Computed values

C$_{16}$H$_4$F$_6$P$_2$Se$_2$ in P$\bar{1}$
functional: optB88-vdW
average electron effective mass: 4.71 m₀

YAlGeO$_5$ in Pbam, +3% (010) biaxial strain
functional: DFT (PBEsol)
average electron effective mass: 0.42 m₀